DFT results

- Lu3InS6 (R-3): DFT (r2SCAN) ΔE_f -1.89 eV per atom
- MoPt3 (Pmmm), Ni-for-Pt substitution (NiPt) (next to 4 Mo and 8 Pt), 4.17% Ni doping: hybrid DFT (HSE06) (remark: doubtful: the cell isn't fully relaxed) electronic DOS in a window of about ±0.4 eV centered on the Fermi energy 0.554 states/eV per atom
- Sr2TiO3F2 (P4/nmm): DFT (PBEsol) ΔE_f -3.44 eV per atom
- KTi3O6 (P21/m): DFT (PBEsol) ΔE_f -2.90 eV per atom
- Ca3Zn2Ge4 (C2/m): DFT (PBEsol) electronic DOS in a window of about ±0.2 eV centered on the Fermi energy 0.208 states/eV per atom
- MgCd3SeTe3 (P3m1): r2SCAN-L computed E_gap 0.93 eV
- Ca5Ir3S4O8 (Amm2): DFT (PBEsol) ΔE_f -1.58 eV per atom
- MgZrRhIn (F-43m): optB88-vdW computed widest DOS gap near the Fermi level E_F 0.364 eV, computed ε(lowest unoccupied) − ε(highest occupied) 0.364 eV
- Mg2SeTe (R3m), (11-20) facet, d_slab = 10.9 Å: revTPSS E_vac − E_CBM 3.24 eV
- CaY3Zr2N6 (C2/m), (100) facet, d_slab = 21.3 Å: hybrid DFT (HSE06) computed E_gap 0.00 eV
- CaSbSe2F (P4/nmm): SevenNet-l3i5+D3(BJ) (machine-learned potential) atomic volume 22.2 Å^3/atom
- TiNb2Si2 (P4/mbm), Al-for-Si substitution (AlSi), on 1 of 12 sublattice sites: DFT (r2SCAN) substitutional energy 0.93 eV
- Pd3Se2 (R32), (0001) surface, 13.0 Å film: optB88-vdW electronic DOS in a window of about ±0.2 eV centered on the Fermi energy 0.674 states/eV per atom
- Ti6PdAu (Pm-3), In-for-Pd substitution (InPd), on 1 of 4 sublattice sites: r2SCAN+SOC substitutional energy 0.41 eV
- Mg4La2PtPd (Amm2): HISS electronic DOS in a window of about ±0.4 eV centered on the Fermi energy 0.450 states/eV per atom
- Na2CaP2O7 (P-1): DFT (PBEsol) a-axis length 5.405 Å, lattice constant b 7.093 Å, unit cell dimension c 8.863 Å